DFT results

## beta-Sn in I4_1/amd, +2.4% [001] uniaxial strain, lateral dimensions fixed
DFT (r2SCAN) results
average nearest-neighbor distance: 3.044 Å
shortest center-to-vertex distance in the Sn coordination polyhedron: 3.044 Å
longest center-to-vertex distance in the Sn coordination polyhedron: 3.292 Å

## Sr3CaCd4O8 in Pm, with the lattice vectors of Sr3CaZn4O8
DFT (r2SCAN) results
average nearest-neighbor distance: 2.252 Å
average distance from the Cd site to its 4 nearest neighbors: 2.199 Å

## scheelite ZrGeO4, -1.5% biaxial strain in (001), no Poisson relaxation
DFT (r2SCAN) results
average nearest-neighbor distance: 1.821 Å
shortest center-to-vertex distance in the Zr coordination polyhedron: 2.119 Å
longest center-to-vertex distance in the Zr coordination polyhedron: 2.258 Å

## Ge3Nb3N4O6 in Amm2, with the lattice vectors of Zr3Nb3N4O6
DFT (r2SCAN) results
average nearest-neighbor distance: 2.011 Å
average distance from the Ge site to its 6 nearest neighbors: 2.133 Å